First-principles data

optB86b-vdW gives a GaSe-type In₂SeTe homobilayer with Te-terminated inner faces and Se-terminated outer faces in AbbA CbbC stacking, In pairs in the middle of each layer (bottom-up stacking notation, uppercase anions) (remark: not checked against measurements) an interlayer shear mode of rigid layers of 12.5 cm-1 and a rigid-layer LBM frequency of 20.3 cm-1.